Simulation summary

According to PBEsol, Cu2Ba3P4 (space group #12) has a density of 5.530 g/cm³, a mean distance to the nearest neighbour of 2.609 Å, a lattice constant a of 11.66 Å, a lattice constant b of 4.119 Å, a lattice constant c of 8.290 Å and a β of the conventional cell of 90.70 °.
At the r²SCAN level, Sc8Sn4TeSe3 (space group R-3m) shows a density of 5.243 g/cm³, a mean distance to the nearest neighbour of 2.856 Å, a lattice constant a of 8.043 Å, a lattice constant c of 20.34 Å and a mean distance from the Sn site to its 6 nearest neighbours of 2.889 Å.
At the r2SCAN+D3(BJ) level, SbSe2 (space group #205) shows a density of 5.944 g/cm³, a mean distance to the nearest neighbour of 2.786 Å, a lattice constant a of 6.787 Å and a shortest distance from Sb to another atom of 2.786 Å.
According to r²SCAN, Cd4CuIrBa2 (space group #38) has a density of 7.857 g/cm³, a mean distance to the nearest neighbour of 2.882 Å, a lattice constant a of 8.138 Å, a lattice constant b of 4.478 Å, a lattice constant c of 11.37 Å and a mean distance from the Cd site to its 6 nearest neighbours of 2.952 Å.
According to PBEsol, MoRu5 (space group Cmmm) has a density of 12.17 g/cm³, a mean distance to the nearest neighbour of 2.662 Å, a lattice constant a of 3.791 Å, a lattice constant b of 11.43 Å, a lattice constant c of 3.787 Å and a mean distance from the Ru site to its 12 nearest neighbours of 2.682 Å.
At the r²SCAN level, In6PBi2Sb3 (space group #8) shows a density of 6.020 g/cm³, a mean distance to the nearest neighbour of 2.761 Å, a lattice constant a of 23.96 Å, a lattice constant b of 4.604 Å, a lattice constant c of 7.970 Å and a β of the conventional cell of 109.4 °.
According to PBEsol, HfSc2SrO6 (space group #187) has a density of 5.380 g/cm³, a mean distance to the nearest neighbour of 2.080 Å, a lattice constant a of 3.578 Å, a lattice constant c of 12.59 Å and a mean distance from the Sc site to its 6 nearest neighbours of 2.258 Å.
According to r²SCAN, MgSc5Ni3Au3 (space group Imm2) has a density of 8.093 g/cm³, a mean distance to the nearest neighbour of 2.752 Å, a lattice constant a of 4.603 Å, a lattice constant b of 13.88 Å, a lattice constant c of 6.526 Å and a mean distance from the Au site to its 14 nearest neighbours of 3.015 Å.
At the r2SCAN+D3(BJ) level, WSeTe (space group #12) (C2/m order with 55% unlike pairs) shows a density of 9.334 g/cm³, a mean distance to the nearest neighbour of 2.592 Å, a lattice constant a of 28.00 Å, a lattice constant b of 3.419 Å, a lattice constant c of 5.911 Å and a β of the conventional cell of 100.8 °.
According to r²SCAN, NiAuF6 (space group #143) has a density of 6.118 g/cm³, a mean distance to the nearest neighbour of 1.945 Å, a lattice constant a of 4.993 Å and a lattice constant c of 13.94 Å.
At the PBEsol level, FeRhMnHf (space group #129) shows a density of 11.54 g/cm³ and a mean distance to the nearest neighbour of 2.605 Å.
According to r²SCAN, NbTi3B4 (space group #166) has a density of 4.927 g/cm³, a mean distance to the nearest neighbour of 2.271 Å, a lattice constant a of 3.221 Å, a lattice constant c of 31.49 Å and a mean distance from the Nb site to its 6 nearest neighbours of 2.292 Å.